Computed values

At the PBEsol level, the hexagonal CoFe(11-20) surface in P-6m2, No. 187 (d_slab = 7.3 Å) shows a density of states within about 0.2 eV of the Fermi level of 1.017 states/eV per atom, a spin polarisation near the Fermi level of -71.78 % and a largest spin moment on one atom of 2.918 μB.
According to LDA, the rhombohedral WMo₃(0001) surface in R-3m, No. 166 (d_slab = 3.7 Å) has a density of states within about 0.2 eV of the Fermi level of 1.416 states/eV per atom.
According to PBE, the (010) surface of Ti2PtNiSi2 in P21/m (3.7 Å film) has a density of states within about 0.2 eV of the Fermi level of 0.765 states/eV per atom.
According to WC, the θ-Al₂Cu(1 0 1) surface (d_slab = 3.8 Å) has a density of states within about 0.2 eV of the Fermi level of 0.524 states/eV per atom.
At the PBE level, the orthorhombic VTaNbC₃(0 1 0) surface in Imm2, No. 44 (d_slab = 8.8 Å) shows a density of states within about 0.2 eV of the Fermi level of 0.461 states/eV per atom.
According to PBEsol, a (110) film of In (about 13 Å thick, with Ta for the outermost In) has a density of states within about 0.2 eV of the Fermi level of 1.697 states/eV per atom.
At the LDA level, the cubic RuGe₂(1 1 1) surface in Fm-3m, No. 225 (d_slab = 16.9 Å) shows a density of states within about 0.2 eV of the Fermi level of 0.722 states/eV per atom.
At the rVV10 level, L10 NiFe in P4/mmm, No. 123 shows a density of states within about 0.2 eV of the Fermi level of 0.654 states/eV per atom, a mean Fermi velocity of 4.477 10⁵ m/s, a spin polarisation near the Fermi level of -37.27 % and a largest spin moment on one atom of 2.586 μB. Experimentally, Fe0.5Ni0.5 (alloy, Fm-3m) has an ordered moment of 2.6 μB (for Fe, neutron diffraction and magnetometry).
At the PBE level, the hexagonal Sc₂V(11-20) surface in P-6m2, No. 187 (d_slab = 7.0 Å) shows a density of states within about 0.2 eV of the Fermi level of 1.165 states/eV per atom, a spin polarisation near the Fermi level of -23.99 % and a largest spin moment on one atom of 2.776 μB.
According to PBEsol, Co2PtCu in Pmmm has a density of states within about 0.2 eV of the Fermi level of 1.092 states/eV per atom, a mean Fermi velocity of 2.710 10⁵ m/s, a spin polarisation near the Fermi level of -69.96 % and a largest spin moment on one atom of 1.690 μB.
At the PBEsol level, trigonal Si₂CGe in P3m1, No. 156 shows a density of states within about 0.2 eV of the Fermi level of 0.192 states/eV per atom.
At the PBEsol level, the (001) surface of WMo in Pmmm (4.4 Å film) shows a density of states within about 0.2 eV of the Fermi level of 1.006 states/eV per atom.
At the PBEsol level, tetragonal CsFe₂As₂ in I4/mmm, No. 139 shows a density of states within about 0.2 eV of the Fermi level of 0.844 states/eV per atom, a spin polarisation near the Fermi level of -65.46 % and a largest spin moment on one atom of 0.859 μB.
At the PBEsol level, a (110) film of CoNiAl2 (about 8 Å thick, with Si for the outermost Al) (remark: doubtful) shows a density of states within about 0.2 eV of the Fermi level of 0.625 states/eV per atom and a largest spin moment on one atom of 0.419 μB.
According to vdW-DF-cx, the hexagonal Cu₃Sn(0001) surface in P6₃/mmc, No. 194 (d_slab = 8.5 Å) has a density of states within about 0.2 eV of the Fermi level of 0.272 states/eV per atom.
At the PW91 level, the (001) surface of PdCu3As2 in P-4m2 (5.9 Å film) shows a density of states within about 0.2 eV of the Fermi level of 0.702 states/eV per atom.